Formula, Symmetry, System, Method, Result
La2Si3, "Imm2, No. 44", -, DFT-r2SCAN, magnetization M 0.00 μB per atom
Be4SrO5, "Cmm2, No. 35", -, DFT-HSE06, calculated Eg (direct) 5.24 eV
LiGe10MoTe8Se4, P3m1, -, r²SCAN+rVV10, mass per unit volume 5.96 g/cm³; E_hull (compound itself excluded from the hull) 109 meV atom⁻¹; cohesive energy per atom 3.45 eV per atom
AgBO2 (silver metaborate), "Cc, No. 9", -, DFT-r2SCAN, "m*_DOS,e 0.88 m_e; valence-band DOS effective mass 1.77 m_e; minimum CB to CB+1 separation ΔE_min around the CBM 2.40 eV; electron effective mass in the lightest direction 0.65 m_e; largest principal value of the conduction-band effective mass tensor 1.30 m_e; splitting between the spin-up and spin-down conduction band minima 0.00 eV"
Ta2Ru2LaBa3O12, "Pn-3m, No. 224", -, DFT-r2SCAN, magnetization M 0.05 μB per atom
IrHfGe, "Pnma, No. 62", (101) face, DFT-r2SCAN, vacuum work function 3.98 eV
Zr3Cu2P4, R-3m, -, DFT-r2SCAN, mass per unit volume 5.76 g/cm³; E_hull (compound itself excluded from the hull) 26 meV atom⁻¹; cohesive energy per atom 5.36 eV per atom; N(EF) 0.31 per eV per atom
IrAl2Cu3O6, "C2/m, No. 12", -, r²SCAN+U, shear modulus 71 GPa; elastic modulus 190 GPa